Computed values

Sr2Ag2PSb in P-6m2 (at 1.5 GPa) was studied in DFT-PBEsol, where its mean density of states in a window of roughly ±0.2 eV centred on EF equals 0.064 states/eV per atom.